Simulation summary

layer of ethylbenzene adsorbed on the Ru(10-15) surface, 1.35 nm² cell, PhEt: ethylbenzene | rev-vdW-DF2 (remark: a forced packing, past saturation) | work function at a coverage of 4.4 per nm² 3.31 eV | mean net charge per adsorbate from Bader analysis, coverage 4.4 per nm² -0.33 e
nickel monoaluminide (NiAl) [Pm-3m], free-standing (111) nanofilm (thickness 1.07 nm), 13 atomic layers, both faces Al-terminated, with 7.1 O atoms/nm² adsorbed in an ordered layer on the top face | RPBE on rescaled r2SCAN geometries (remark: this method missed its lab check on elements' work functions) | average work function of the top and bottom surfaces 4.02 eV
titanium(III) nitride (TiN) [Fm-3m], free-standing (100) nanofilm (thickness 4.02 nm), 19 atomic layers | PBEsol on rescaled r2SCAN geometries (remark: this method missed its lab check on elements' work functions) | workfunction ϕ 2.97 eV
Os grown pseudomorphically on Pt(110), 2 monolayers | r2SCAN+rVV10 (remark: the program warned about an electronic state; the slab's magnetism may be an artefact) | electronic work function (EWF) 4.71 eV | nearest-neighbour distance between first-layer atoms and substrate Pt atoms 2.84 Å | net Bader charge per atom of the first layer 0.16 e | abs(ms) per atom in the topmost layer, Hirshfeld partitioning 0.02 μB | d-band centre of the outermost atomic layer, referenced to the Fermi energy -1.66 eV
P adlayer on the mixed Al/Rh-terminated RhAl(110) surface, 1.01 nm² cell | rev-vdW-DF2 | work function at a coverage of 13.8 per nm² 4.42 eV | mean net charge per adsorbate from Bader analysis, coverage 13.8 per nm² -0.21 e | work function at a coverage of 14.8 per nm² 4.71 eV | mean net charge per adsorbate from Bader analysis, coverage 14.8 per nm² -0.18 e | work function at a coverage of 15.8 per nm² 4.87 eV | mean net charge per adsorbate from Bader analysis, coverage 15.8 per nm² -0.19 e
niobium monoarsenide (NbAs) [I4_1md], free-standing (001) nanofilm (thickness 0.59 nm), 4 atomic layers, unlike faces with the top one Nb-terminated, with 8.3 Cl atoms/nm² adsorbed in an ordered layer on the top face | DFT-r2SCAN (remark: this method missed its lab check on elements' work functions) | average work function of the top and bottom surfaces 5.32 eV
an adlayer of SiH on Ni/Si-terminated NiSi(111), 1.16 nm² cell | rev-vdW-DF2 | work function at a coverage of 0.9 per nm² 4.88 eV | mean net charge per adsorbate from Bader analysis, coverage 0.9 per nm² 0.06 e | work function at a coverage of 2.6 per nm² 4.74 eV | mean net charge per adsorbate from Bader analysis, coverage 2.6 per nm² 0.07 e | work function at a coverage of 7.8 per nm² 4.50 eV | mean net charge per adsorbate from Bader analysis, coverage 7.8 per nm² 0.06 e
an adlayer of Cp on Si-terminated tetragonal MoSi2(112), 1.24 nm² cell | rev-vdW-DF2 | work function at a coverage of 3.2 per nm² 4.54 eV | mean net charge per adsorbate from Bader analysis, coverage 3.2 per nm² -0.60 e | work function at a coverage of 4.0 per nm² 4.58 eV | mean net charge per adsorbate from Bader analysis, coverage 4.0 per nm² -0.61 e | work function at a coverage of 4.8 per nm² 4.44 eV | mean net charge per adsorbate from Bader analysis, coverage 4.8 per nm² -0.61 e
tungsten (110) surface, bare before adsorption, with 1.2 × 10¹⁴ H atoms/cm² adsorbed, 0.85 nm² cell | RPBE//r2SCAN+rVV10 (remark: r2SCAN+rVV10 missed its lab check on level shifts) | electronic work function 4.62 eV | ΔΦ relative to the unmodified surface -0.02 eV
Cu adatom on free-standing graphene with a tetravacancy (one C and its three nearest neighbours removed), where it lands, in a periodic sheet of 68 atoms | r2SCAN+rVV10 | Φ (atom side) 4.58 eV
Co grown pseudomorphically on Ni(110), 1 monolayer | r2SCAN+rVV10 (remark: the program warned about an electronic state) | electronic work function (EWF) 4.40 eV | nearest-neighbour distance between first-layer atoms and substrate Ni atoms 2.37 Å | net Bader charge per atom of the first layer 0.15 e | abs(ms) per atom in the topmost layer, Hirshfeld partitioning 2.05 μB | d-band centre of the outermost atomic layer, referenced to the Fermi energy -1.90 eV
copper (Cu) [Fm-3m], free-standing (111) nanofilm (thickness 1.45 nm), 7 atomic layers | DFT-r2SCAN (remark: this method missed its lab check on elements' work functions) | workfunction ϕ 4.82 eV